alpha-silicon nitride, (10-10) surface plane
functional: r²SCAN
remark: may be polar
surface energy γ: 2.86 J/m2
observed: Si3N4 (phase not stated): mean surface energy 1.8 J/m² (clean powder)

Al1 O1 Zr3 (Cmcm, orthorhombic), (010) surface plane
functional: r²SCAN
electron work function: 3.43 eV

ScHf5N6 (C2/m)
functional: r²SCAN
enthalpy of formation: -2.00 eV atom⁻¹

Fe4 Mg1 Y1 (F-43m, cubic), (110) surface plane
functional: r²SCAN
electron work function: 3.62 eV

Ca3 Pb1 Se4 (Pmmm, orthorhombic)
functional: r²SCAN
mass density: 4.92 g/cm³
formation energy ΔE_cp relative to the most competing phases: 15 meV per atom
energy of cohesion: 4.29 eV atom⁻¹

Se1 Te2 Zn3 (Cc, monoclinic), magnesium interstitial
functional: r2SCAN+rVV10
remark: may include the filling of a band
E_bind (single Mg interstitial): -3.08 eV
voltage on addition of one Mg atom: -1.54 V

Mn3Si2Se6 (P-31c)
functional: r2SCAN+rVV10
mass density: 4.76 g/cm³
formation energy ΔE_cp relative to the most competing phases: -2 meV per atom
energy of cohesion: 4.01 eV atom⁻¹

Bi1 Sc1 Se1 (Pnma, orthorhombic)
functional: r²SCAN
magnetization M: 0.00 Bohr magnetons per atom